## 4H-SiC (P63mc), C on Si's site next to F on C's site, on the hexagonal site of Si and the quasi-cubic site of C, net spin 0 μB at charge +3 and 1 μB at charge +2, in a metastable form at charge +3
HISS + one-dimensional multiphonon theory with HSE06 coupling results
remark: the repulsion is overstated; such values missed their lab check badly, and real capture can be far faster
hole trapping cross-section at 300 K, direct multiphonon mechanism, trap charge +2 before capture: 2.9e-22 cm²

## alpha-aluminium oxide (R$\bar{3}$c), platinum-for-aluminum substitution, charge -1, spin 1, about C3 symmetry, nucleus: Pt with 6 O at 2.09 to 2.22 Å, part of the defect and with the most spin
PBEsol on HSE06 geometries results
remark: transition-metal guests' couplings missed their lab check; much of the isotropic part may be the PAW potential's error; the orbital term is left out, and may be large
isotropic hyperfine interaction a$_{iso}$ with platinum-195: -1063 MHz

## non-crystalline In–Ga–Zn oxide with [In]:[Ga]:[Zn] = 1:1:2, In atom (bonded to 6 O; 3.74 Å from the defect) at an O vacancy (charge 0; the missing O was bonded to 1 In, 1 Ga and 2 Zn; nearest metals Zn at 1.8 Å, In at 1.9 Å, Zn at 1.9 Å, Ga at 2.5 Å and Zn at 3.4 Å)
r2SCAN results
remark: not checked against measurements; a learned potential made the glass; with the core hole its sign may differ
ΔE$_B$(In 1s, initial state) with respect to the pristine-film In average: -0.07 eV
In 1s binding energy shift in the initial-state approximation, relative to the same atom without the defect: 0.09 eV

## α-cristobalite SiO2(101) with 2.4 OSiMe3 and 2.4 OH per nm², Cl atom (in Cl2Si; bonded to Si; one of 2 alike) of reacted SiCl2 (turned into CH3Cl2Si (with CH3 from the slab, on Si)), coverage 0.61 per nm²
HSE06 ΔSCF on r2SCAN+rVV10 geometries results
remark: its lab check passed, but had no case like this; one of several forms of this termination; other products may be lower
Cl 2p3/2 BE (vs. E$_{vac}$ of the adsorbate-free surface, one-point calibration to experiment): 204.29 eV

## short-circuited RuAl(110)/Hf$_{0.5}$Zr$_{0.5}$O$_2$(001)/RuAl(110) capacitor with a ferroelectric Pca2_1 film, 8 cation planes thick, ordered alloy, CsCl-type RuAl strained to fit the film, abrupt single-domain model, polarization counted from cubic fluorite, with 1/2 N added for each outermost cation at its top interface
RPBE on r2SCAN+rVV10 geometries results
remark: not checked against measurements
ΔΦ$_{Bn}$ (mean of top and bottom interfaces, up minus down polarization): -0.21 eV
areal energy difference ΔE/A (polarised up minus polarised down): -0.33 J/m2

## monoclinic hafnium dioxide (P2$_1$/c), aluminum-for-hafnium substitution neighboring a tin-for-hafnium substitution, most stable configuration of each charge state
DD-r2SCAN results
remark: not checked against measurements
relaxation volume for q = -3, E$_F$ at the VBM: 15.0 Å^3
relaxation volume ΔV$_{rel}$ of the -3 charge state, Fermi energy at the conduction band edge: 11.2 Å^3
rate of change of the formation energy with equibiaxial tensile strain in (001), charge -3, Fermi level at the top of the valence band: -153 meV/%
rate of change of formation energy with axial tensile strain, stress applied along [100] only, charge -3, electron chemical potential at the valence band maximum: -231 meV/%

## wurtzite GaN (P63mc), Be on Ga's site next to interstitial Be, in its lowest form at each charge
DD-r2SCAN results
remark: not checked against measurements
lowest principal value of the defect elastic dipole, q = +1, Fermi energy at the valence-band maximum (expansion positive): -6.0 eV
elastic dipole tensor, middle principal component, q = +1, E$_F$ at VBM, positive if the defect expands the lattice: -3.3 eV
maximum eigenvalue of the elastic dipole tensor P$_{ij}$ for q = +1 and E$_F$ = E$_{VBM}$ (positive = expansive): 3.2 eV

## monoclinic zirconium oxide (P2$_1$/c), iridium-for-zirconium substitution, charge 0, spin 1/2, about C1 symmetry, nucleus: Ir with 6 O at 1.94 to 2.12 Å, part of the defect and with the most spin
HSE06 results
remark: transition-metal guests' couplings missed their lab check; the orbital term is left out, and may be large; the isotropic part lacks core polarization; in a test radical the isotropic part was over 25% off the all-electron value
anisotropic ¹⁹³Ir hyperfine constant b (A∥ = a + 2b): -22.0 MHz

## amorphous Ta2O5, reaction Ta-O + H2S → Ta-SH + H-O of one molecule with one Ta-O bond, at one 1.9 Å bond picked as typical, with the attacked Ta bonded to 6 O, and the leaving O to 2 Ta at an angle of 141° to the bond
r2SCAN+rVV10 results
remark: not checked against measurements; a learned potential made the glass; other bonds change too; the search is unsure in glasses with a metal
energy of the pre-reaction complex relative to the gas-phase molecule and the bare glass: 1.68 eV

## Si (elemental silicon), substitutional zinc neighboring a nickel interstitial, charge -1, spin 1/2, about Cs symmetry, nucleus: Zn with 4 Si at 2.31 to 2.52 Å and 1 Ni at 2.38 Å, part of the defect, 2.38 Å from the atom with the most spin
HSE06 results
remark: the isotropic part lacks core polarization
zinc-67 hyperfine interaction along the principal axis of weakest coupling: -8.87 MHz
intermediate-magnitude principal value of the ⁶⁷Zn hyperfine tensor: 9.23 MHz
largest-magnitude principal value of the ⁶⁷Zn hyperfine tensor: -10.8 MHz

## rock-salt AlN co-doped with 12.5 at.% Be and 12.5 at.% Sn (cation basis), unstressed, disorder represented by a single Al$_{36}$Be$_6$Sn$_6$N$_{48}$ quasirandom cell
HSE06 on r2SCAN+rVV10 geometries results
remark: not checked against measurements
VBM position with the wurtzite VBM as zero, anion-aligned: 0.10 eV
E$_{CBM}$ − E$_{CBM}$(wurtzite), aligned at the anions: 1.24 eV

## non-crystalline In–Ga–Zn oxide with [In]:[Ga]:[Zn] = 2:1:3, O atom (bonded to 1 In, 1 Ga and 1 Zn at 1.82 to 2.13 Å), quenched structure 5, no defects
LAK on r2SCAN geometries results
remark: such values missed their lab check; a learned potential made the glass
C_Q (e²qQ/h) of ¹⁷O: 4.14 MHz